Computed values

Within PET-OMat-S (machine-learned potential), MoNi3 (Pmmn) is found to have a formation energy of -0.10 eV per atom.
Within HSE06@PBE, a thin film exposing the (11-20) face of ordered Ga0.5Al0.5N (about 8 Å thick, with In for the outermost Ga) is found to have a calculated band gap of 2.46 eV.
A neutral Ge_Si center in ordered Ge0.875Si0.125 (Amm2) (32-atom cell) was studied in DFT-PBE, where its mean outward shift of the defect site's first shell of neighbours equals 0.044 Å and its largest shift of a host atom equals 0.046 Å.
A thin film exposing the (110) face of CdTe (about 14 Å thick, with S for the outermost Te) was studied in HSE06@PBE, where its ionization potential equals 5.76 eV.
A neutral Li_i center in WCrO4 (P-42_1m) (24-atom cell) was studied in DFT-PBEsol, where its net spin moment of the cell equals 0.188 μB and its largest spin moment on one atom equals 1.575 μB.
RuNiSi4 (C2/m) was studied in PET-OMat-S (machine-learned potential) (remark: without LO-TO splitting), where its highest zone-center phonon frequency equals 399 cm⁻¹.
Within DFT (LDA), a thin film exposing the (110) face of TiAu (about 7 Å thick) is found to have a density of states within about 0.2 eV of the Fermi level of 1.339 states/eV per atom, a spin polarisation near the Fermi level of 6.94 % and a largest spin moment on one atom of 0.659 μB.
Within DFT (LDA), Sc2AlInN4 (Cm) is found to have a mean electron effective mass of 0.53 electron masses.
Within PBE+D3(BJ), a sheet of 1T-TiSe2 (P-3m1) (4 layers) is found to have a mean distance to the nearest neighbour of 2.542 Å, a height between the outermost atoms of 20.87 Å and a mean spacing of the layers of 5.911 Å.
the (11-20) Cs2O surface (R-3m) (6.4 Å film) was studied in HSE06@PBE, where its calculated band gap equals 1.85 eV. When Cs2O (R-3m) is measured, the band gap is 2.0 eV (n-type).
A Te_I center in KI (Immm) (under -2.25% of biaxial strain in the (110) plane, 6.25% Te) was studied in RPBE+D3, where its net spin moment of the cell equals 1 μB and its largest spin moment on one atom equals 0.343 μB.
the (001) ullmannite-type NiSbSe surface (6.0 Å film) was studied in DFT-PBEsol, where its density of states within about 0.2 eV of the Fermi level equals 0.748 states/eV per atom.